{"formula": "ε-indium sulfide", "case": "substitutional Cd on the In site, 1 of 12 replaced", "xc": "DFT-PBE", "lattice parameter along the a axis [Å]": 6.649, "unit-cell parameter c [Å]": 17.90, "doped-site bond distance d_avg, averaged over the 6 nearest neighbours [Å]": 2.700, "volumetric strain based on volume per atom [%]": 0.207}